Simulation summary

formula, symmetry, case, theory, remark, a-axis diffusion barrier [eV], "sum of defect formation energy and migration barrier along a, stoichiometric crystal at 300 °C [eV]", migration barrier along the a axis relative to the lowest metastable state on the path [eV], migration energy E_m (∥ b) [eV], "E_f + E_m for diffusion along [010], stoichiometric crystal at 300 °C [eV]", b-direction migration barrier E_m (reference: lowest metastable intermediate on the path) [eV]
Rh2Si, Pnma, Si–vacancy pair on the Rh sublattice, r2SCAN meta-GGA, this method missed its lab check on diffusion in compounds, 1.40, 5.22, 1.32, 1.08, 4.90, 1.00